formula  symmetry  lab value  theory  remark  formation energy from the elements [eV/atom]
Li2MgHgN2  R3m  -  PBEsol  -  -0.2
HfNiAg  I4mm, tetragonal  -  vdW-DF-C09  -  -0.3
Pb2GeSn  R-3m, rhombohedral  -  rev-vdW-DF2  -  0.2
Hg3Bi2I2  P-1  -  HSE06+D3(BJ)  -  -0.2
HfZrSnSe6  R3, rhombohedral  -  RPA@r2SCAN  -  -1.1
Rb2Mg2AsBi  P4mm, tetragonal  -  LDA  -  -0.6
BaZnOS  Cmcm  -  AM05  -  -1.9
YAu3B2  P6/mmm, hexagonal  -  r2SCAN  -  0.1
ZnInGaTe4  I-4, tetragonal  -  SOGGA  -  -0.3
YPdP  F-43m, cubic  -  LDA  -  -1.1
dizirconium carbide  P-3m1, trigonal  -  PBEsol  -  -0.6
LaPdGa  C2/m  -  PBEsol  -  -0.8
Ga2Al4N3As3  Pmm2, orthorhombic  -  r2SCAN  -  -0.6
In2B5N6P  R3m  -  PET-MAD-S 1.6 (machine-learned potential)  -  -0.2
CoPtCu  Imm2  -  MACE-MPA-0 (machine-learned potential)  -  0.0
Mg4ZnO5  I4/mmm, tetragonal  -  r2SCAN+rVV10  doubtful: it includes the strain energy of another functional's geometry  -2.8
Pb3Zn2S5  R-3m  -  PET-OMAD-S (machine-learned potential)  -  -0.5
Ruddlesden-Popper Sr3Fe2O6  -  formation enthalpy -684.6 kcal/mol (298 K)  r2SCAN+rVV10  not the ground state  -2.5
ScZrV2Bi2  I4mm  -  LDA  -  -0.2
Sr2CdBi2  Cmc21, orthorhombic  -  r2SCAN+SOC  -  -0.9
Sc2CF2  P-3m1, trigonal  -  r2SCAN+D3(BJ)  -  -2.8
Nb6Al2InC3  Cm, monoclinic  -  r2SCAN+SOC  doubtful: it includes the strain energy of another functional's geometry  -0.6
HfAu2  I4/mmm, tetragonal  -  MACE-MPA-0 (machine-learned potential)  -  -0.6
BeAg2SiS4  I-4, tetragonal  -  PBEsol  -  -0.6
molybdenum diphosphide  C2/m, monoclinic  -  LDA  doubtful: it includes the strain energy of another functional's geometry  -0.6
ZrNbFe2  P4/mmm, tetragonal  -  LDA  doubtful: it includes the strain energy of another functional's geometry  -0.1
Mg2AgAlS4  I-42m, tetragonal  -  LDA  -  -1.2
Ta2NbAsP2  Amm2  -  RPA@r2SCAN  -  -0.9
Zr3WN4  Pmm2  -  rVV10  doubtful: it includes the strain energy of another functional's geometry  -1.3
Rh2AgSn  Fm-3m  -  PBEsol  -  -0.3
K2YBiTe4  P2/m  -  r2SCAN  -  -1.2
Ti3Mo  Amm2, orthorhombic  -  OFR2  -  0.0